First-principles data

[rev-vdW-DF2] reaction Rh(MeCp)(chd)* → Rh(cyclo[CH2CHCHCHCHCH])(MeCp)* + H* on Rh(211) precovered with 11.2 H per nm², 1.78 nm² cell, chd: 1,3-cyclohexadiene (remark: this method missed its lab check on clean surfaces' barriers; the barrier may be too low, as DFT didn't follow the whole path; DFT didn't follow the whole path): energy of the transition state relative to the gas-phase reactant = -2.15 eV